Computed values

compound	space group	theory	result
PdHgO2	C2/m	HSE06	calculated E_gap 1.9 eV
WAg4O4	F-43m	r²SCAN	total magnetic moment per atom 0.0 μB per atom
aluminium tantalate	I4_1/amd	PBE	formation energy -2.8 eV/atom
PtCoFe2N	P4/mmm	r²SCAN	total magnetic moment per atom 1.5 μB per atom
AuCoSe2Br4	P2_1	r2SCAN+rVV10	total magnetic moment per atom 0.0 μB per atom
CoNbC2	P4/nmm	r²SCAN	formation energy 0.1 eV/atom
Ni3CaCs4F12	R-3m	r2SCAN+U	calculated density 4.82 g/cm^3; E_compound − E_competing phases -12 meV atom⁻¹
ReLi6O6	P-1	r²SCAN	calculated smallest direct gap 0.40 eV